Simulation summary

| Crystal | Space group | Case | Theory | Remark | Ionization potential (IP) [eV] |
|---|---|---|---|---|---|
| Zr2Ni2InSb(101) surface | #122 | Ni-terminated, with ZrSb beneath, from the bulk band edges | r²SCAN | - | 4.25 |
| CaAg2(CO3)2(0001) surface | #148 | Ag-terminated, with CO3 beneath, from the bulk band edges | r²SCAN | - | 5.83 |
| AgAlSe2(01-18) surface | #166 | Se-terminated, with AgAl beneath, from the bulk band edges | HSE | - | 6.59 |
| BaY2S4(100) surface | #62 | Ba-terminated, with S beneath, from the bulk band edges | r2SCAN+rVV10 | - | 4.54 |
| Pb2MoO5 | C2/m | (001) surface, ending in O over Mo, from the bulk band edges | HSE | - | 7.76 |
| AgVP2O7 | P21/c | (001) surface, ending in 2 O over P2O, 2 O and O, from the bulk band edges | HSE | - | 9.89 |
| Sr4AlNbO8 | P21/c | (001) surface, ending in Sr over O, from the bulk band edges | HSE | - | 4.18 |
| LiGaBr4(010) surface | #14 | Li-terminated, with Br beneath, from the bulk band edges | HSE | - | 7.94 |
| HoBi2O4Cl(001) surface | #123 | terminated by half a layer of Cl, with Bi beneath, from the bulk band edges | r²SCAN | 4f levels left out | 6.94 |
| Y2Ti2O7(010) surface | #12 | Y-terminated, with 2 O beneath, from the bulk band edges | r²SCAN | - | 5.88 |
| AgCd2GaSe2S2(010) surface | #8 | AgCd2GaSe2S2-terminated, with AgCd2GaSe2S2 beneath, from the bulk band edges | r2SCAN+rVV10 | - | 5.57 |
| Bi4Ta2O11(001) surface | #2 | terminated by half a layer of O, with O beneath, from the bulk band edges | HSE | - | 7.44 |
| Ag2HgGeSeS3(110) surface | #8 | terminated by half a layer of Hg, with S beneath, from the bulk band edges | r²SCAN | - | 5.50 |
| BaFe2(P2O7)2 | P-1 | (001) surface, ending in half a plane of Ba over O, from the bulk band edges | r2SCAN+U | - | 7.98 |
| AgPtF6(01-1) surface | #2 | F-terminated, with F and 2 F beneath, from the bulk band edges | r²SCAN | - | 8.35 |
| YCuS2(001) surface | #19 | S-terminated, with YCu beneath, from the bulk band edges | HSE | - | 6.19 |
| Al2AsP | I-42d | (110) surface, ending in Al2AsP over Al2AsP, from the bulk band edges | r²SCAN | - | 5.77 |
| Zr2Pt2GaBi(101) surface | #122 | Pt-terminated, with ZrBi beneath, from the bulk band edges | r²SCAN | - | 4.43 |
| C12H24MgO2 | P-1 | (001) surface, ending in H over H, H2C, 3 H, C, H, H2C, H, C, H2C, C, O, MgO, HC, H2C2 and 2 H, from the bulk band edges | HSE | - | 4.50 |
| K2PbNi(NO2)6(110) surface | #202 | O-terminated, with 2 O, 2 N, O and 2 O beneath, from the bulk band edges | HSE | - | 7.60 |
| DyP5(10-1) surface | #11 | terminated by 2 P, with DyP2 beneath, from the bulk band edges | HSE | 4f levels left out | 6.06 |
| Ca5Ga2Sb6(010) surface | #55 | terminated by half a layer of Ca, with Ca and Sb beneath, from the bulk band edges | HSE | - | 3.16 |
| CaP7(10-2) surface | #14 | CaP-terminated, with 2 P beneath, from the bulk band edges | r²SCAN | - | 4.47 |
| CaBi2PdO6(10-14) surface | #146 | O-terminated, with 2 O beneath, from the bulk band edges | HSE | - | 4.79 |
| CsPbPSe4(010) surface | #62 | terminated by half a layer of Se, with CsPbPSe2 beneath, from the bulk band edges | HSE | - | 5.61 |
| RbLiO(001) surface | #62 | Rb-terminated, with O beneath, from the bulk band edges | HSE | - | 2.66 |
| Cu2Al2SeS3(20-1) surface | #5 | S-terminated, with Al beneath, from the bulk band edges | HSE | - | 6.34 |
| NaAuO2(100) surface | #63 | NaAuO2-terminated, with NaAuO2 beneath, from the bulk band edges | r²SCAN | - | 5.35 |
| BaAl2Se4(010) surface | #66 | terminated by half a layer of Ba, with Se beneath, from the bulk band edges | HSE | - | 4.67 |
| YP3O9(001) surface | #11 | YO-terminated, with O and 2 O beneath, from the bulk band edges | HSE | - | 8.10 |
| FeIn3Ti2O10(100) surface | #4 | O-terminated, with O and 2 O beneath, from the bulk band edges | HSE | - | 7.37 |
| BaCF(111) surface | #12 | F-terminated, with Ba beneath, from the bulk band edges | r²SCAN | - | 4.92 |